[r2SCAN+rVV10] La5GeBi4 [I4/m, tetragonal]: intensity reflection coefficient at 450 nm = 36 %, intensity reflection coefficient at 550 nm = 32 %, intensity reflection coefficient at 633 nm = 34 %, intensity reflection coefficient at 650 nm = 34 %
[r2SCAN meta-GGA] Ca3Zn2Ga4 [C2/m]: intensity reflection coefficient at 450 nm = 51 %, intensity reflection coefficient at 550 nm = 58 %, intensity reflection coefficient at 633 nm = 58 %, intensity reflection coefficient at 650 nm = 59 %
[r2SCAN meta-GGA] ScRhCuAl [F-43m, cubic]: intensity reflection coefficient at 450 nm = 40 %, intensity reflection coefficient at 550 nm = 32 %, intensity reflection coefficient at 633 nm = 51 %, intensity reflection coefficient at 650 nm = 54 %
[r2SCAN meta-GGA] SrIrSn2 [P2_1/m, monoclinic]: intensity reflection coefficient at 450 nm = 37 %, intensity reflection coefficient at 550 nm = 45 %, intensity reflection coefficient at 633 nm = 51 %, intensity reflection coefficient at 650 nm = 51 %
[r2SCAN+rVV10] La2NiSe [Cmcm, orthorhombic]: intensity reflection coefficient at 450 nm = 41 %, intensity reflection coefficient at 550 nm = 45 %, intensity reflection coefficient at 633 nm = 47 %, intensity reflection coefficient at 650 nm = 48 %
[r2SCAN+rVV10] Ir4SnBi12 [Im-3, cubic]: intensity reflection coefficient at 450 nm = 60 %, intensity reflection coefficient at 550 nm = 57 %, intensity reflection coefficient at 633 nm = 60 %, intensity reflection coefficient at 650 nm = 60 %
[r2SCAN meta-GGA] ErTl3 [Pm-3m]: intensity reflection coefficient at 450 nm = 65 %, intensity reflection coefficient at 550 nm = 73 %, intensity reflection coefficient at 633 nm = 78 %, intensity reflection coefficient at 650 nm = 78 %
[r2SCAN meta-GGA] CoRhAl2 [P4/mmm, tetragonal]: intensity reflection coefficient at 450 nm = 45 %, intensity reflection coefficient at 550 nm = 46 %, intensity reflection coefficient at 633 nm = 50 %, intensity reflection coefficient at 650 nm = 50 %
[r2SCAN meta-GGA] SrPtAuIn [R3m, rhombohedral]: intensity reflection coefficient at 450 nm = 45 %, intensity reflection coefficient at 550 nm = 55 %, intensity reflection coefficient at 633 nm = 62 %, intensity reflection coefficient at 650 nm = 63 %
[r2SCAN meta-GGA] Mg3Rh2Ga3 [Cmcm, orthorhombic]: intensity reflection coefficient at 450 nm = 52 %, intensity reflection coefficient at 550 nm = 51 %, intensity reflection coefficient at 633 nm = 55 %, intensity reflection coefficient at 650 nm = 56 %
[r2SCAN meta-GGA] MgNi [Pm-3m]: intensity reflection coefficient at 450 nm = 41 %, intensity reflection coefficient at 550 nm = 52 %, intensity reflection coefficient at 633 nm = 63 %, intensity reflection coefficient at 650 nm = 65 %
[r2SCAN+rVV10] Bi2Cu2InO4S2 [I4/mmm]: intensity reflection coefficient at 450 nm = 20 %, intensity reflection coefficient at 550 nm = 25 %, intensity reflection coefficient at 633 nm = 21 %, intensity reflection coefficient at 650 nm = 20 %
[r2SCAN meta-GGA] Hf8Pd3Zn [P4/mmm, tetragonal]: intensity reflection coefficient at 450 nm = 56 %, intensity reflection coefficient at 550 nm = 52 %, intensity reflection coefficient at 633 nm = 59 %, intensity reflection coefficient at 650 nm = 59 %
[r2SCAN meta-GGA] LiPdGa2 [Fm-3m, cubic]: intensity reflection coefficient at 450 nm = 59 %, intensity reflection coefficient at 550 nm = 54 %, intensity reflection coefficient at 633 nm = 52 %, intensity reflection coefficient at 650 nm = 54 %
[r2SCAN meta-GGA] BaAuInSn2 [Imm2]: intensity reflection coefficient at 450 nm = 60 %, intensity reflection coefficient at 550 nm = 58 %, intensity reflection coefficient at 633 nm = 56 %, intensity reflection coefficient at 650 nm = 56 %
[r2SCAN meta-GGA] Nb2FeB2 [Cmmm, orthorhombic]: intensity reflection coefficient at 450 nm = 50 %, intensity reflection coefficient at 550 nm = 51 %, intensity reflection coefficient at 633 nm = 52 %, intensity reflection coefficient at 650 nm = 52 %
[r2SCAN meta-GGA] Mo2AlC [R3m, rhombohedral]: intensity reflection coefficient at 450 nm = 44 %, intensity reflection coefficient at 550 nm = 46 %, intensity reflection coefficient at 633 nm = 55 %, intensity reflection coefficient at 650 nm = 56 %
[r2SCAN meta-GGA] SrNi4Ge6 [I-42m, tetragonal]: intensity reflection coefficient at 450 nm = 57 %, intensity reflection coefficient at 550 nm = 56 %, intensity reflection coefficient at 633 nm = 55 %, intensity reflection coefficient at 650 nm = 55 %
[r2SCAN meta-GGA] Pd6Cu2Zn [C2/m, monoclinic]: intensity reflection coefficient at 450 nm = 61 %, intensity reflection coefficient at 550 nm = 64 %, intensity reflection coefficient at 633 nm = 67 %, intensity reflection coefficient at 650 nm = 67 %
[r2SCAN meta-GGA] HfPtCu4 [F-43m]: intensity reflection coefficient at 450 nm = 56 %, intensity reflection coefficient at 550 nm = 53 %, intensity reflection coefficient at 633 nm = 40 %, intensity reflection coefficient at 650 nm = 38 %
[r2SCAN meta-GGA] ZrNb2AlB8 [P6/mmm]: intensity reflection coefficient at 450 nm = 50 %, intensity reflection coefficient at 550 nm = 54 %, intensity reflection coefficient at 633 nm = 57 %, intensity reflection coefficient at 650 nm = 57 %
[r2SCAN meta-GGA] Sr4GeSi3 [Pmm2, orthorhombic]: intensity reflection coefficient at 450 nm = 39 %, intensity reflection coefficient at 550 nm = 41 %, intensity reflection coefficient at 633 nm = 35 %, intensity reflection coefficient at 650 nm = 34 %
[r2SCAN meta-GGA] Y2ZrIr2 [Immm, orthorhombic]: intensity reflection coefficient at 450 nm = 51 %, intensity reflection coefficient at 550 nm = 53 %, intensity reflection coefficient at 633 nm = 55 %, intensity reflection coefficient at 650 nm = 55 %
[r2SCAN meta-GGA] SrRhZn3 [P4/nmm, tetragonal]: intensity reflection coefficient at 450 nm = 50 %, intensity reflection coefficient at 550 nm = 61 %, intensity reflection coefficient at 633 nm = 60 %, intensity reflection coefficient at 650 nm = 60 %
[r2SCAN meta-GGA] Mg2Hf2Ir3 [R-3m]: intensity reflection coefficient at 450 nm = 37 %, intensity reflection coefficient at 550 nm = 50 %, intensity reflection coefficient at 633 nm = 52 %, intensity reflection coefficient at 650 nm = 52 %
[r2SCAN meta-GGA] Hf4AuSi4 [C2/m]: intensity reflection coefficient at 450 nm = 47 %, intensity reflection coefficient at 550 nm = 48 %, intensity reflection coefficient at 633 nm = 50 %, intensity reflection coefficient at 650 nm = 51 %
[r2SCAN meta-GGA] Sr3Ni2Zn9 [Immm, orthorhombic]: intensity reflection coefficient at 450 nm = 56 %, intensity reflection coefficient at 550 nm = 61 %, intensity reflection coefficient at 633 nm = 60 %, intensity reflection coefficient at 650 nm = 61 %
[r2SCAN meta-GGA] BaCu4Ge2 [Cmmm]: intensity reflection coefficient at 450 nm = 48 %, intensity reflection coefficient at 550 nm = 53 %, intensity reflection coefficient at 633 nm = 49 %, intensity reflection coefficient at 650 nm = 49 %
[r2SCAN meta-GGA] CaRu2SiAs [I4mm]: intensity reflection coefficient at 450 nm = 36 %, intensity reflection coefficient at 550 nm = 47 %, intensity reflection coefficient at 633 nm = 47 %, intensity reflection coefficient at 650 nm = 47 %
[r2SCAN meta-GGA] WNi12Ge3 [P4/mmm, tetragonal]: intensity reflection coefficient at 450 nm = 57 %, intensity reflection coefficient at 550 nm = 61 %, intensity reflection coefficient at 633 nm = 67 %, intensity reflection coefficient at 650 nm = 68 %
[r2SCAN meta-GGA] CePd6Cd [P4/mmm, tetragonal]: intensity reflection coefficient at 450 nm = 58 %, intensity reflection coefficient at 550 nm = 51 %, intensity reflection coefficient at 633 nm = 51 %, intensity reflection coefficient at 650 nm = 52 %
[r2SCAN meta-GGA] Ta6MoMn5 [Cmmm, orthorhombic]: intensity reflection coefficient at 450 nm = 61 %, intensity reflection coefficient at 550 nm = 60 %, intensity reflection coefficient at 633 nm = 58 %, intensity reflection coefficient at 650 nm = 58 %